Computed values

Formula  System  Functional  Remark  Hf 4f7/2 relative binding energy (substrate line set to zero) [eV]
OH-terminated m-HfO2(-111) (terminal OH: 2.3 nm⁻², bridging OH: 2.3 nm⁻²)  surface Hf atom (bonded to 7 O; 1.5 Å below the adsorbate-free surface's top heavy atom) beside intact adsorbed SF6, adsorbate coverage of 0.76 per nm²  HSE06 ΔSCF on r2SCAN+rVV10 geometries  its lab check passed, but had no case like this; less sure for a transition metal in a compound  0.34